Simulation summary

With BLYP+U+D4, we obtain for MgZn3Se4 (space group Pm) a total energy minus that of the Cm configuration in which 42% of pairs are unlike of -0.430 meV atom⁻¹.